Relaxed structures from a DFT study of the aqueous cleavage of the Si-O bond of Si(OH)2F-OSi(OH)3 (a cluster model of SiO2) by acid hydrolysis with H3O⁺; 1 further explicit water

They can include metastable forms and fragments. Learned potentials proposed many of the starting structures.

The reactants' complex (1 F, 10 H, 8 O and 2 Si atoms, charge +1, singlet), relaxed in B3LYP-D4 in a continuum of water:
21
pbc="F F F"
O -0.083 0.206 -2.354
Si -0.705 1.047 -1.123
O -1.14 2.527 -1.625
O -2.058 0.355 -0.471
O 0.32 1.102 0.141
Si 1.357 0.459 1.189
O 0.422 -0.297 2.309
O 2.479 -0.48 0.526
F 2.137 1.642 1.928
O -2.137 -0.481 1.947
O 1.64 -1.791 -1.669
H 0.513 -0.564 -2.171
H -0.551 3.035 -2.204
H -2.831 0.164 -1.027
H 0.817 -0.841 3.01
H 2.24 -1.032 -0.267
H -2.625 0.141 2.521
H -2.201 -0.144 0.976
H -1.15 -0.436 2.197
H 1.23 -2.655 -1.498
H 2.326 -1.961 -2.336

The products' complex (1 F, 10 H, 8 O and 2 Si atoms, charge +1, singlet), relaxed in B3LYP-D4 in a continuum of water:
21
pbc="F F F"
O -0.97 -3.116 -1.557
Si -0.696 -1.685 -0.845
O 0.243 -1.743 0.499
O 0.174 -0.792 -1.932
O -2.1 -1.001 -0.417
Si -0.247 1.464 1.83
O 1.092 1.964 1.021
O -1.46 1.437 0.749
F -0.533 2.511 3.002
O 1.692 1.196 -1.397
O -0.123 0.024 2.536
H -1.595 -3.749 -1.17
H 1.159 -2.058 0.442
H -0.107 -0.753 -2.862
H 1.908 2.18 1.503
H -1.612 2.178 0.139
H 2.623 0.902 -1.414
H 1.48 1.511 -0.454
H 1.094 0.387 -1.615
H 0.034 -0.742 1.931
H -2.057 -0.117 0.011

An intermediate (1 F, 10 H, 8 O and 2 Si atoms, charge +1, singlet), relaxed in B3LYP-D4 in a continuum of water:
21
pbc="F F F"
O -1.061 1.44 1.088
Si -1.796 0.105 0.446
O -2.045 -0.926 1.679
O -3.244 0.446 -0.212
O -0.78 -0.449 -0.681
Si 0.71 -0.882 -1.182
O 1.09 -2.475 -1.253
O 1.896 0.278 -0.972
F 0.486 -0.626 -2.8
O 1.417 2.064 0.809
O 1.122 -1.128 0.872
H -1.532 1.968 1.754
H -2.62 -1.697 1.556
H -3.293 0.929 -1.051
H 1.05 -2.867 -2.14
H 2.218 0.689 -1.791
H 1.516 2.961 0.437
H 1.702 1.385 0.09
H 0.419 1.893 0.97
H 0.681 -1.888 1.29
H 2.065 -1.222 1.09

An intermediate (1 F, 10 H, 8 O and 2 Si atoms, charge +1, singlet), relaxed in B3LYP-D4 in a continuum of water:
21
pbc="F F F"
O 0.03 2.472 -0.384
Si -0.46 1.427 0.776
O -1.871 1.96 1.371
O 0.645 1.119 1.942
O -0.58 0.024 -0.029
Si -0.003 -0.88 -1.249
O 0.195 -2.277 -0.122
O -0.905 -1.779 -2.257
F 1.586 -0.795 -1.536
O 1.164 -1.651 2.113
O -0.22 0.672 -2.399
H 0.05 3.433 -0.265
H -2.241 1.573 2.18
H 0.812 1.748 2.662
H 0.567 -3.111 -0.455
H -1.27 -1.371 -3.056
H 0.686 -2.059 2.853
H 1.035 -0.681 2.215
H 0.596 -2.064 0.827
H -0.072 1.536 -1.937
H 0.255 0.704 -3.249

The products' complex (1 F, 10 H, 8 O and 2 Si atoms, charge +1, singlet), relaxed in B3LYP-D4 in a continuum of water:
21
pbc="F F F"
O 1.466 -1.034 0.879
Si -0.064 -1.811 0.755
O 0.223 -3.33 0.3
O -0.747 -1.948 2.209
O -0.785 -0.818 -0.283
Si 1.305 2.096 -1.098
O 0.786 3.602 -0.828
O 0.292 1.09 -1.829
F 2.577 2.313 -2.042
O -3.338 -0.504 -0.324
O 1.808 1.352 0.294
H 2.248 -1.453 1.285
H 0.619 -3.532 -0.562
H -1.037 -1.162 2.698
H -0.028 3.767 -0.327
H -0.144 0.36 -1.319
H -3.602 0.337 0.085
H -3.697 -0.468 -1.226
H -1.797 -0.694 -0.308
H 1.642 -0.011 0.65
H 2.275 1.848 0.989

An intermediate (1 F, 10 H, 8 O and 2 Si atoms, charge +1, singlet), relaxed in B3LYP-D4 in a continuum of water:
21
pbc="F F F"
O 2.864 -0.599 -0.433
Si 1.727 -0.322 0.692
O 2.378 0.517 1.916
O 0.96 -1.632 1.257
O 0.466 0.597 0.045
Si -0.75 0.163 -1.473
O -0.579 1.759 -1.829
O 0.42 -0.935 -1.845
F -1.804 -0.228 -2.701
O -1.84 -0.247 -0.254
O -1.822 0.178 2.158
H 2.512 -0.894 -1.292
H 3.051 1.195 1.747
H 1.465 -2.425 1.495
H -1.117 2.08 -2.569
H 0.22 -1.545 -2.572
H -1.821 0.003 1.079
H -1.286 0.97 2.355
H -2.721 -0.531 -0.55
H 0.411 1.53 0.319
H -2.733 0.367 2.455

An intermediate (1 F, 10 H, 8 O and 2 Si atoms, charge +1, singlet), relaxed in B3LYP-D4 in a continuum of water:
21
pbc="F F F"
O -0.85 2.745 -1.231
Si -0.162 1.289 -1.388
O -0.534 0.643 -2.823
O 1.428 1.378 -1.133
O -0.808 0.324 -0.125
Si -0.575 -1.542 0.267
O 0.078 -1.623 -1.235
O -2.179 -1.537 0.596
F -0.269 -3.108 0.722
O 1.691 1.18 1.639
O 0.472 -0.972 1.534
H -1.765 2.902 -1.512
H -0.368 -0.314 -2.9
H 1.73 1.432 -0.2
H 0.488 -2.462 -1.494
H -2.541 -2.361 0.956
H -1.509 0.739 0.412
H 2.563 1.073 2.057
H 1.234 1.876 2.144
H 0.903 -1.634 2.105
H 0.973 -0.028 1.609
